Calculated properties

According to r2SCAN + T-matrix and Boltzmann transport, Te on C's site in 3C-SiC [F-43m] (charge +2, no free-carrier scattering, 1e20 defects/cm³) (remark: this method missed its lab check on dopants that give free carriers; the defect's scattering is probably a little low; may not be converged in the phonon mesh) has a lattice thermal conductivity at 300 K (free paths limited by boundaries to 20 nm) of 28.2 W/(m K), a lattice thermal conductivity at 300 K (free paths limited by boundaries to 100 nm) of 58.4 W/(m K) and a lattice thermal conductivity at 300 K (free paths limited by boundaries to 1000 nm) of 89.6 W/(m K). At the r2SCAN + T-matrix and Boltzmann transport level, P at the N position in w-aluminium nitride (direction-averaged, at a neutral defect density of 1e20 cm^-3) (remark: this method missed its lab check) shows a lattice thermal conductivity at 300 K (with only the defect's mass change) of 292 W/(m K) and a lattice thermal conductivity at 300 K (with only the defect's force-constant change) of 213 W/(m K). At the HSE06 (partly with r2SCAN force constants) + T-matrix and Boltzmann transport level, Ta at the Ga position in alpha-gallium sesquioxide [R-3c] (q = +2, without phonon-carrier scattering, orientational average) (remark: the same calculation in r2SCAN missed its lab check on dopants that give free carriers; the defect's scattering is probably a little low) shows a lattice thermal conductivity at 300 K (1e17 defects/cm³) of 14.7 W/(m K), a lattice thermal conductivity at 300 K (1e18 defects/cm³) of 14.6 W/(m K), a lattice thermal conductivity at 300 K (1e19 defects/cm³) of 14.3 W/(m K), a lattice thermal conductivity at 300 K (1e20 defects/cm³) of 12.1 W/(m K) and a lattice thermal conductivity at 300 K (1e21 defects/cm³) of 7.07 W/(m K). At the HSE06 (partly with r2SCAN force constants) + T-matrix and Boltzmann transport level, N at the O position in IGZO (ZnInGaO4) [R3m] (1 × 10²⁰ cm⁻³ defects of charge -1 on oxygen sites surrounded by 3 Ga and 1 Zn, ordered structural model, phonon scattering by carriers ignored, mean over crystal directions) (remark: the same calculation in r2SCAN missed its lab check on dopants that give free carriers; the defect's scattering is probably a little low; the real, disordered material conducts heat much less well) shows a lattice thermal conductivity at 300 K (free paths limited by boundaries to 20 nm) of 5.69 W/(m K), a lattice thermal conductivity at 300 K (free paths limited by boundaries to 100 nm) of 10.3 W/(m K) and a lattice thermal conductivity at 300 K (free paths limited by boundaries to 1000 nm) of 17.4 W/(m K).